CoMoIrRh [Pmmm] by PET-OMat-S (machine-learned potential) -> min. optical phonon freq. at Γ (imag. as negative) 97.49 cm⁻¹
Sc7V2Te2 [Imm2] by PET-OMat-S (machine-learned potential) -> min. optical phonon freq. at Γ (imag. as negative) 76.01 cm⁻¹
Rb3K2LiP2 [R-3m] by PET-OMat-S+D3(BJ) (machine-learned potential) -> min. optical phonon freq. at Γ (imag. as negative) -29.96 cm⁻¹
GaAl2P3 [P3m1], +1.6% uniaxial strain along [0001] by PBEsol+D3(BJ) -> min. optical phonon freq. at Γ (imag. as negative) 78.52 cm⁻¹
PbSi5 [Fmm2] by MACE-MPA-0 (machine-learned potential) -> min. optical phonon freq. at Γ (imag. as negative) 18.53 cm⁻¹
ZrSnS2Se2 [C2/m] by rVV10 -> min. optical phonon freq. at Γ (imag. as negative) 22.12 cm⁻¹
4H-Ge, [0001], [11-20] shear strain component = +4.5% by BLYP -> min. optical phonon freq. at Γ (imag. as negative) 47.16 cm⁻¹
Ca2PbI6 [P-31m] by PET-OMat-S+D3(BJ) (machine-learned potential) -> min. optical phonon freq. at Γ (imag. as negative) 20.12 cm⁻¹
Gd6As2P3Te [C2/m] by PBEsol -> min. optical phonon freq. at Γ (imag. as negative) 61.89 cm⁻¹
WIr2Ga [P4/mmm] by MACE-MPA-0 (machine-learned potential) -> min. optical phonon freq. at Γ (imag. as negative) 88.19 cm⁻¹
Ag2AuGa4 [C2/m] by r2SCAN -> min. optical phonon freq. at Γ (imag. as negative) 40.13 cm⁻¹
CuRuSi2 [P4/mmm] by PET-OMat-S (machine-learned potential) -> min. optical phonon freq. at Γ (imag. as negative) 17.77 cm⁻¹